Computed values

third intermediate in the aqueous oxidation of the Ge-Si bond of Ge(OH)F2-SiH3 (a cluster model of SiGe) by H2O2, 3 further explicit waters, etchant at 1 mol/L, multistep oxidation; at this point: with the bond broken and nothing in its place by ωB97M-V/SMD//B3LYP-D4 -> IAO-derived charge of the germanium center 0.96 e, q_IAO(leaving Si) 1.04 e
the second transition state in the aqueous cleavage of the Ge-Si bond of Ge(SiH3)3-SiH3 (a cluster model of SiGe) by F⁻ with NH4⁺, 3 further explicit waters, etchant at 1 mol/L, its parts already together, direct path with no adduct; at this point: H transfer by ωB97M-V/SMD//B3LYP-D4 -> IAO-derived charge of the germanium center 0.34 e, q_IAO(leaving Si) 0.01 e